Computed values

Crystal  Space group  Case  Theory  Electron affinity χ [eV]
cesium selenide  -  (010)-cut slab, thickness ≈ 10 Å, Rb substituted for the outermost Cs  HSEsol  1.03
AlPSZn(112̄0) surface  No. 160  13.4 Å thick film  DFT (PBEsol)  4.14
vanadium oxydifluoride  No. 44  2D sheet, layer number N = 1  LDA+U  5.83
Ag₂BGaO₄(100) surface  No. 82  7.3 Å thick film  r2SCAN+rVV10  4.59